Calculated properties

1. ordered Cd$_{0.4}$Hg$_{0.6}$S (space group R3m), [1$\bar{1}$00] axis strained uniaxially by +1.2%: r²SCAN average volume per atom 26.0 Å³ per atom